Simulation summary

BV2 (No. 164)
functional: PBE
electronic density of states near the Fermi level (within about 0.2 eV): 0.811 states/eV per atom
average Fermi velocity: 2.921 10⁵ m/s

ZrVCSi (No. 123), cell parameters taken from HfZrCSi
functional: PBE
electronic density of states near the Fermi level (within about 0.2 eV): 0.723 states/eV per atom
average Fermi velocity: 2.840 10⁵ m/s
maximum spin magnetic moment on a single atom: 0.000 μB
spin polarisation near the Fermi level: 19.86 %

copper (Cu)
functional: LDA
electronic density of states near the Fermi level (within about 0.2 eV): 0.277 states/eV per atom
average Fermi velocity: 11.50 10⁵ m/s
intraband plasma frequency ωp (isotropic average): 9.490 eV
directionally averaged resistivity–mean free path product: 6.315 10⁻¹⁶ Ω m²
measured: plasma energy = 8.9 eV

Nb2TaVC4 (No. 119)
functional: RPBE
electronic density of states near the Fermi level (within about 0.2 eV): 0.435 states/eV per atom

α′-InAg3
functional: PBE
remark: doubtful
electronic density of states near the Fermi level (within about 0.2 eV): 0.295 states/eV per atom

MoSiC2 (No. 115)
functional: r2SCAN
electronic density of states near the Fermi level (within about 0.2 eV): 0.684 states/eV per atom
average Fermi velocity: 3.732 10⁵ m/s
intraband plasma frequency ωp (isotropic average): 5.364 eV
ħω_p,ab: 5.616 eV
ħω_p,c: 4.820 eV
directionally averaged resistivity–mean free path product: 7.959 10⁻¹⁶ Ω m²

IrLaSi3 (No. 107), +2% equibiaxial strain in (001)
functional: PBE
electronic density of states near the Fermi level (within about 0.2 eV): 0.349 states/eV per atom
strain energy: 9.555 meV atom⁻¹
average in-plane stress (σxx + σyy)/2 (tensile > 0): 4.044 GPa

iridium(IV) oxide (IrO2) (No. 136), external pressure of 6 GPa
functional: PBEsol
electronic density of states near the Fermi level (within about 0.2 eV): 0.459 states/eV per atom
intraband plasma frequency ωp (isotropic average): 4.016 eV
ħω_p,ab: 4.330 eV
ħω_p,c: 3.299 eV
directionally averaged resistivity–mean free path product: 11.74 10⁻¹⁶ Ω m²
bulk resistivity × MFP, basal plane: 10.53 10⁻¹⁶ Ω m²

B2 PdCu (Pm-3m)
functional: PBEsol
remark: doubtful
electronic density of states near the Fermi level (within about 0.2 eV): 0.682 states/eV per atom

HfF2 (I4/mmm)
functional: PBEsol
electronic density of states near the Fermi level (within about 0.2 eV): 0.527 states/eV per atom
average Fermi velocity: 3.817 10⁵ m/s

CsCl-type IrY
functional: PBEsol+SOC
remark: doubtful: the k-mesh, or the interpolation on it, may be too coarse
electronic density of states near the Fermi level (within about 0.2 eV): 0.217 states/eV per atom
average Fermi velocity: 2.133 10⁵ m/s

RuTaN (No. 129)
functional: r2SCAN
electronic density of states near the Fermi level (within about 0.2 eV): 0.558 states/eV per atom
intraband plasma frequency ωp (isotropic average): 5.003 eV
ħω_p,ab: 5.976 eV
ħω_p,c: 1.908 eV
directionally averaged resistivity–mean free path product: 11.29 10⁻¹⁶ Ω m²
bulk resistivity × MFP, basal plane: 8.232 10⁻¹⁶ Ω m²